DFT results

## SiHCl3* → SiHCl2* + Cl* on NiSi(111) (Ni/Si-terminated) with 1.9 nm⁻² of preadsorbed acetylacetonate, 1.54 nm² cell, acac: acetylacetonate
harmonic transition-state theory on RPBE//rev-vdW-DF2 results
remark: the path may rise further; only an estimate, as no saddle converged
log10(k_rev/s⁻¹) at 300 °C, per site at unit coverages: -3.2
decadic logarithm of the reactive sticking coefficient at 300 °C in the absence of blocking by the layer: -15.4

## reaction Si2H6* → 2 SiH3* on Si-terminated PtSi(011) (axes b < a < c) precovered with 15.8 Si per nm², supercell area of 1.58 nm²
harmonic transition-state theory on RPBE//rev-vdW-DF2 results
remark: the surface itself rearranges; the layer rearranges into a lower form than its reference; the search may have missed a lower arrangement of the layer
log10(k_rev/s⁻¹) at 300 °C, per site at unit coverages: -8.7

## reaction Ti(N(CH3)2)3(Cp)* + H* → Ti(N(CH3)2)3* + CpH* on Si/Ti-terminated C54-TiSi2(131) (axes a < b < c)
harmonic transition-state theory on rev-vdW-DF2 results
remark: this method missed its lab check on barriers; only an estimate, as no saddle converged
log10(k_rev/s⁻¹) at 300 °C, per site at unit coverages: -6.0

## decomposition of surface-bound CH4 to surface-bound CH3 and H on Si-terminated NbSi2(10-12) bearing a CH3 precoverage of 7.8 per nm², supercell area of 1.53 nm²
harmonic transition-state theory on rev-vdW-DF2 results
remark: this method missed its lab check on clean surfaces' barriers; the surface itself rearranges; the layer rearranges into a higher form than its reference, and a lower one may exist; may include a further rebuilding of the surface
log10(k_rev/s⁻¹) at 300 °C, per site at unit coverages: 6.3

## the reaction N2O* → NO* + N* on Mo(110) precovered with 4.5 N(CH3)2 per nm², 1.12 nm² cell
harmonic transition-state theory on RPBE//rev-vdW-DF2 results
remark: the layer rearranges into a higher form than its reference, and a lower one may exist; no saddle, as the path falls straight to the products
log10(k_rev/s⁻¹) at 300 °C, per site at unit coverages: -6.4

## surface decomposition of SiHBr2* to SiHBr* + Br* on the Si termination of tetragonal-phase WSi2(112)
harmonic transition-state theory on RPBE//rev-vdW-DF2 results
remark: the surface itself rearranges; no saddle, as the path falls straight to the products
log10(k_rev/s⁻¹) at 300 °C, per site at unit coverages: 5.7

## dissociation of adsorbed HCOOH into adsorbed CHOH and O on CH2CHCH2-precovered Ir(111) (2.9 CH2CHCH2 per nm²), supercell area of 1.03 nm²
harmonic transition-state theory on RPBE//rev-vdW-DF2 results
log10(k_rev/s⁻¹) at 300 °C, per site at unit coverages: 6.6

## elementary step SiH3N(C(CH3)(NCH(CH3)2))(CH(CH3)2)* → SiH2N(C(CH3)(NCH(CH3)2))(CH(CH3)2)* + H* over Co(0001)
harmonic transition-state theory on optB88-vdW//rev-vdW-DF2 results
remark: the same calculation in rev-vdW-DF2 missed its lab check on barriers; the path may rise further; it probably has a faster way to split; only an estimate, as no saddle converged; further bonds break past the saddle
log10(k_rev/s⁻¹) at 300 °C, per site at unit coverages: -6.3
log10 γ at 300 °C, γ = reaction probability per gas-surface collision: -1.2

## the reaction RhCl(CO)2* + BH2* → Rh(CO)2* + BH2Cl* on Rh(111)
harmonic transition-state theory on optB88-vdW//rev-vdW-DF2 results
remark: the same calculation in rev-vdW-DF2 missed its lab check on barriers; a ligand is bound by another atom than usual
log10(k_rev/s⁻¹) at 300 °C, per site at unit coverages: 9.3

## breakdown of Al(C2H5)3I already adsorbed on Al/Sc-terminated Al3Sc(111) into Al(C2H5)2I* and C2H5*
harmonic transition-state theory on RPBE//rev-vdW-DF2 results
remark: an adsorbate has partly split; the barrier may be far too high, as the top wasn't joined to the reactant; no saddle, as the path falls straight to the products
log10(k_rev/s⁻¹) at 300 °C, per site at unit coverages: 3.4

## reaction Al(hfac)I2* → AlI2* + hfac* on Al/Cu-terminated θ-CuAl2(101), hfac: hexafluoroacetylacetonate
harmonic transition-state theory on rev-vdW-DF2 results
remark: this method missed its lab check on barriers; the surface itself rearranges; DFT didn't follow the whole path
log10(k_rev/s⁻¹) at 300 °C, per site at unit coverages: 10.4

## the reaction Si3H8* → SiH3SiHSiH3* + H* on Si-terminated CoSi2(111) precovered with 9.0 Cl per nm², 1.12 nm² cell
harmonic transition-state theory on RPBE//rev-vdW-DF2 results
remark: the surface itself rearranges; the layer rearranges into a higher form than its reference, and a lower one may exist; may include a further rebuilding of the surface
log10(k_rev/s⁻¹) at 300 °C, per site at unit coverages: 7.3
decadic logarithm of the reactive sticking coefficient at 300 °C in the absence of blocking by the layer: -37.6

## the reaction Ta(Cp)* → Ta* + (Cp)* on Si-terminated TaSi2(10-12) precovered with 15.7 Si per nm², 1.53 nm² cell
harmonic transition-state theory on optB88-vdW//rev-vdW-DF2 results
remark: the same calculation in rev-vdW-DF2 missed its lab check on clean surfaces' barriers; the surface itself rearranges; the layer rearranges into a lower form than its reference; an adsorbed state may be short-lived; the layer has a lower arrangement that the search missed; the layer is metastable; DFT didn't follow the whole path
log10(k_rev/s⁻¹) at 300 °C, per site at unit coverages: -6.1

## surface step SiBr3N(CH3)2* → N(CH3)2* + SiBr3* on molybdenum/silicon-terminated tetragonal MoSi2(110)
harmonic transition-state theory on rev-vdW-DF2 results
remark: this method missed its lab check on barriers; only an estimate, as no saddle converged
log10(k_rev/s⁻¹) at 300 °C, per site at unit coverages: 2.2
log10 γ at 300 °C, γ = reaction probability per gas-surface collision: 0.0

## the reaction Al(CH3)3F* → Al(CH3)3* + F* on Pt(111)
harmonic transition-state theory on optB88-vdW//rev-vdW-DF2 results
remark: the same calculation in rev-vdW-DF2 missed its lab check on barriers; a bond is so stretched that an adsorbate may be little more than its pieces; a lower minimum than the products' lies just after the saddle
log10(k_rev/s⁻¹) at 300 °C, per site at unit coverages: 12.2

## Cl elimination, SiCl3N(C(CH3)(NCH3))(CH3)* → SiCl2N(C(CH3)(NCH3))(CH3)* + Cl*, on Sc/Si-terminated ScSi(010) (c < a < b axis convention)
harmonic transition-state theory on optB88-vdW//rev-vdW-DF2 results
remark: the same calculation in rev-vdW-DF2 missed its lab check on barriers; no saddle, as the path falls straight to the products; a reactant or product has no intact minimum
log10(k_rev/s⁻¹) at 300 °C, per site at unit coverages: -9.2

## the reaction Zn(C2H5)2Cl* → Zn(C2H5)2* + Cl* on W(110)
harmonic transition-state theory on RPBE//rev-vdW-DF2 results
remark: no saddle, as the path falls straight to the products
log10(k_rev/s⁻¹) at 300 °C, per site at unit coverages: 3.1

## the reaction H2* → 2 H* on Ru(0001) precovered with 3.1 Me-amd per nm², 1.59 nm² cell, Me-amd: N,N'-dimethylacetamidinate
harmonic transition-state theory on rev-vdW-DF2 results
remark: this method missed its lab check on clean surfaces' barriers; no saddle was found on the path
log10(k_rev/s⁻¹) at 300 °C, per site at unit coverages: 6.2
decadic logarithm of the reactive sticking coefficient at 300 °C in the absence of blocking by the layer: 0.0

## breakdown of SiH3SiH2SiH2 already adsorbed on Si/Ti-terminated Ti5Si3(0001) into SiH3SiH2* and SiH2*
harmonic transition-state theory on rev-vdW-DF2 results
remark: this method missed its lab check on barriers; the program warned about an electronic state; only an estimate, as no saddle converged
log10(k_rev/s⁻¹) at 300 °C, per site at unit coverages: -0.9

## dissociation of adsorbed SiHI3 into adsorbed SiHI2 and adsorbed I on Ni-terminated δ-Ni2Si(100), axes ordered b < a < c, at a PF3 precoverage of 2.9 nm⁻², supercell area of 1.05 nm²
harmonic transition-state theory on r2SCAN+rVV10//rev-vdW-DF2 results
remark: the same calculation in rev-vdW-DF2 missed its lab check on clean surfaces' barriers; the layer rearranges into a higher form than its reference, and a lower one may exist
log10(k_rev/s⁻¹) at 300 °C, per site at unit coverages: 0.7
decadic logarithm of the reactive sticking coefficient at 300 °C in the absence of blocking by the layer: 0.0

## formation of SiH3SiH2* and SiH3* from Si3H8* on the Co/Si-terminated (100) facet of CoSi already carrying 13.7 Si adatoms per nm², supercell area of 1.17 nm²
harmonic transition-state theory on RPBE//rev-vdW-DF2 results
log10(k_rev/s⁻¹) at 300 °C, per site at unit coverages: -11.9
log10 γ at 300 °C, γ = reaction probability per gas-surface collision: -18.0

## reaction Si2H6* + F* → SiH3SiH2* + HF* on Ru/Si-terminated CsCl-type RuSi(110) precovered with 12.3 F per nm², supercell area of 0.97 nm²
harmonic transition-state theory on r2SCAN+rVV10//rev-vdW-DF2 results
remark: the same calculation in rev-vdW-DF2 missed its lab check on clean surfaces' barriers; the surface itself rearranges; the layer rearranges into a lower form than its reference; a pose with a barely broken bond is lower; an adsorbate has partly split; an adsorbed state may be short-lived; the layer has a lower arrangement that the search missed; may include a further rebuilding of the surface; only an estimate, as no saddle converged
log10(k_rev/s⁻¹) at 300 °C, per site at unit coverages: -0.8

## SiH4* → SiH3* + H* on Br-precovered, Si-terminated Mo3Si(110) (7.4 Br/nm²), supercell area of 1.35 nm²
harmonic transition-state theory on optB88-vdW//rev-vdW-DF2 results
remark: the same calculation in rev-vdW-DF2 missed its lab check on clean surfaces' barriers; the layer rearranges into a higher form than its reference, and a lower one may exist; an adsorbed state may be short-lived
log10(k_rev/s⁻¹) at 300 °C, per site at unit coverages: 10.8

## the reaction Ir(Me-amd)(CO)* → Ir(Me-amd)* + CO* on Si-terminated IrSi(011) (axes b < a < c) precovered with 15.3 Si per nm², 1.57 nm² cell, Me-amd: N,N'-dimethylacetamidinate
harmonic transition-state theory on optB88-vdW//rev-vdW-DF2 results
remark: the same calculation in rev-vdW-DF2 missed its lab check on clean surfaces' barriers; the surface itself rearranges; the layer rearranges into a higher form than its reference, and a lower one may exist; the layer is metastable
log10(k_rev/s⁻¹) at 300 °C, per site at unit coverages: 7.7

## surface step NH3* + I* → NH2* + HI* on the Al/Cu-terminated (001) surface of η2-CuAl, indexed with b < c < a
harmonic transition-state theory on RPBE//rev-vdW-DF2 results
log10(k_rev/s⁻¹) at 300 °C, per site at unit coverages: 10.3

## reaction SiH2Cl2* → SiHCl2* + H* on Si-terminated MnP-type RhSi(011) (axes b < a < c) precovered with 4.4 CH2CHCH2 per nm², supercell area of 1.58 nm²
harmonic transition-state theory on RPBE//rev-vdW-DF2 results
remark: the layer rearranges into a higher form than its reference, and a lower one may exist; DFT didn't follow the whole path
log10(k_rev/s⁻¹) at 300 °C, per site at unit coverages: -1.0
decadic logarithm of the reactive sticking coefficient at 300 °C in the absence of blocking by the layer: -26.4

## AlH(CH3)2* → Al(CH3)2* + H* over Al-terminated RuAl(100) in the presence of 1.9 PF3 per nm², supercell area of 1.07 nm²
harmonic transition-state theory on r2SCAN+rVV10//rev-vdW-DF2 results
remark: the same calculation in rev-vdW-DF2 missed its lab check on clean surfaces' barriers
log10(k_rev/s⁻¹) at 300 °C, per site at unit coverages: 7.4
decadic logarithm of the reactive sticking coefficient at 300 °C in the absence of blocking by the layer: 0.0

## cleavage of fluorine from surface-bound PF3, with PF2 and F both staying adsorbed, on NiAl(100) terminated by aluminum
harmonic transition-state theory on optB88-vdW//rev-vdW-DF2 results
remark: the same calculation in rev-vdW-DF2 missed its lab check on barriers; an adsorbate has partly split; further bonds break past the saddle
log10(k_rev/s⁻¹) at 300 °C, per site at unit coverages: -4.1

## elementary step NiCl2* + Al* → AlCl* + NiCl* on Ni(111)
harmonic transition-state theory on RPBE//rev-vdW-DF2 results
remark: the saddle is only one stage's, and another may be higher; DFT didn't follow the whole path
log10(k_rev/s⁻¹) at 300 °C, per site at unit coverages: 4.9

## reaction Co(acac)3* + H* → Co(acac)2* + Hacac* on Al/Co-terminated CoAl(110), Hacac: acetylacetone (enol), acac: acetylacetonate
harmonic transition-state theory on RPBE//rev-vdW-DF2 results
remark: the program warned about an electronic state; DFT didn't follow the whole path
log10(k_rev/s⁻¹) at 300 °C, per site at unit coverages: 2.6

## the reaction Rh(acac)3* → Rh(CH3C(O)CC(CH3)O)(acac)2* + H* on Al/Rh-terminated RhAl(110), acac: acetylacetonate
harmonic transition-state theory on optB88-vdW//rev-vdW-DF2 results
remark: the same calculation in rev-vdW-DF2 missed its lab check on barriers; the surface itself rearranges; close to its periodic image, so may depend on the cell's size; the barrier may be far too high, as the path may not begin at the reactant's lowest pose
log10(k_rev/s⁻¹) at 300 °C, per site at unit coverages: -16.0

## reaction HfCpCl* → Hf(Cp)* + Cl* on Si-terminated HfSi(210) (axes b < c < a)
harmonic transition-state theory on r2SCAN+rVV10//rev-vdW-DF2 results
remark: the same calculation in rev-vdW-DF2 missed its lab check on barriers; a lower minimum than the products' lies just after the saddle
log10(k_rev/s⁻¹) at 300 °C, per site at unit coverages: 9.9